1. Ca2 Po1 Te1 [P4/mmm]: LDA mixing energy relative to CaPo and CaTe in the Fm-3m structure 6.020 meV per atom